r2SCAN+D3(BJ) gives 1T-tin diselenide (P-3m1, #164) a lowest optical phonon at the zone centre (negative if imaginary) of 122.7 cm⁻¹.